Simulation summary

1. surface reaction AlI(ads) + H(ads) → Al(ads) + HI(ads) on Mo(321): r²SCAN+rVV10//rev-vdW-DF2 (remark: the same calculation in rev-vdW-DF2 missed its lab check; no saddle, and the path may rise further; the top lies below the separated reactants or products) proposed-path barrier height with the reactants adsorbed far apart as the zero of energy 1.96 eV